First-principles data

r²SCAN+U predicts that V7Ga8BiO24 [P-3m1, no. 164] has a volume of 10.7 Å³/atom.
HSE06+D3 gives HoAu3N20O56 [P-1, no. 2] a density of 3.02 g/cm³ and an energy above competing phases of 9 meV/atom.
r²SCAN+U predicts that VCr2Li3O6 [C2/m, no. 12] has a magnetic moment of 0.00 μB/atom.
PBEsol gives RuPt8Ga7Sn8 [F-43m] a shear modulus of 28 GPa and a Young's modulus of 78 GPa.
r²SCAN gives the (0 0 1) AlCo2Sc2 surface [Immm, no. 71] (remark: on (001)) a barrier to splitting gaseous H2 in r2SCAN of 0 eV.
r²SCAN predicts that InBiO2 [P63/mmc, no. 194] has a density of 8.81 g/cm³, an energy above competing phases of 67 meV/atom, a cohesive energy of 3.95 eV/atom and a states at Fermi level of 0.13 per eV per atom.
HSE06 gives sodium neodymium tungstate (NaNdW2O8) [I-4, no. 82] (remark: 4f levels left out) a calculated least direct gap of 5.71 eV.
r²SCAN gives InSn7 [P-43m] a density of 5.54 g/cm³, an energy above competing phases of 33 meV/atom, a cohesive energy of 3.08 eV/atom and a states at Fermi level of 0.35 per eV per atom.
r²SCAN gives the (10-11) KSbTe2 surface [R-3m, no. 166] a surface energy of 0.19 J/m2.
r²SCAN gives AlHf4N2 [Cmcm, no. 63] a shear modulus of 106 GPa and a Young's modulus of 267 GPa.
r²SCAN0 gives NiLa4Si5O18 [P1, no. 1] (remark: the magnetic order is undecided) a largest atomic moment of 2.02 μB and a magnetisation of 0.06 T.
r²SCAN gives Ga4CdSb4Se [Imm2, no. 44] a magnetic moment of 0.00 μB/atom.